Computed values

[HSE06 hybrid DFT] Cd1 Mg2 S2 Se1 [R3m], at 4 GPa: a = 4.032 Å, c = 29.68 Å, theoretical density = 3.625 g/cc, mean NN distance = 2.449 Å, minimum first-shell distance around Mg = 2.409 Å, longest center-to-vertex distance in the Mg coordination polyhedron = 2.522 Å
[r2SCAN meta-GGA] B2 N1 P1 [P-4m2], +1% uniaxial strain along [001]: a = 2.896 Å, c = 4.177 Å, theoretical density = 3.156 g/cc, mean NN distance = 1.741 Å, minimum first-shell distance around B = 1.690 Å, longest center-to-vertex distance in the B coordination polyhedron = 1.892 Å
[r2SCAN meta-GGA] Hf4InGaN2 [P-6m2]: a = 3.220 Å, c = 14.30 Å, theoretical density = 11.98 g/cc, mean NN distance = 2.426 Å
[r2SCAN meta-GGA] Sc2Se3 (scandium(III) selenide) [P2_1/m]: a = 6.728 Å, lattice parameter b = 3.865 Å, c = 9.745 Å, theoretical density = 4.384 g/cc, mean NN distance = 2.643 Å, cell angle beta (conventional cell) = 102.3 degrees; vs experiment: Sc2Se3 (Sc2S3 type, orthorhombic, Fddd): density = 4.55 g/cm³ (298 K)
[r2SCAN meta-GGA] Br6 Cs1 Ge1 Sb1 [P312]: a = 7.226 Å, c = 8.256 Å, theoretical density = 3.588 g/cc, mean NN distance = 2.911 Å
[r2SCAN meta-GGA] chalcopyrite silver indium sulfide: a = 5.891 Å, c = 11.33 Å, theoretical density = 4.845 g/cc, mean NN distance = 2.500 Å; vs experiment: a = 5.82, c = 11.17 Å (chalcopyrite, 298 K), density = 4.97 g/cm³ (chalcopyrite)
[r2SCAN meta-GGA] SrBi2Sc2O7 [R32]: a = 5.737 Å, c = 23.66 Å, theoretical density = 5.225 g/cc, mean NN distance = 2.039 Å
[r²SCAN+rVV10] WO2F2 (tungsten difluoride dioxide) [Cmcm]: a = 5.440 Å, lattice parameter b = 5.481 Å, c = 8.343 Å, theoretical density = 6.777 g/cc
[r2SCAN meta-GGA] Al1 Sc1 [P2_1/m]: a = 3.369 Å, lattice parameter b = 4.339 Å, c = 5.770 Å, theoretical density = 2.962 g/cc, mean NN distance = 2.792 Å, mean Al–neighbor distance (9 nearest neighbors) = 2.898 Å
[r2SCAN meta-GGA] antiperovskite Mn3ZnN (remark: doubtful: two programs disagree under PBEsol): a = 3.952 Å, theoretical density = 6.567 g/cc, mean NN distance = 2.140 Å; vs experiment: a = 3.9 Å (cubic, 298 K)
[r2SCAN meta-GGA] HfV2Mn [Immm]: a = 3.022 Å, lattice parameter b = 4.331 Å, c = 8.850 Å, theoretical density = 9.614 g/cc, mean NN distance = 2.552 Å, mean Hf–neighbor distance (14 nearest neighbors) = 2.844 Å
[r2SCAN meta-GGA] Cd1 S2 Zn1 [P-4m2], at 0.5 GPa: a = 3.946 Å, c = 5.699 Å, theoretical density = 4.527 g/cc, mean NN distance = 2.393 Å, minimum first-shell distance around S = 2.348 Å, longest center-to-vertex distance in the S coordination polyhedron = 2.525 Å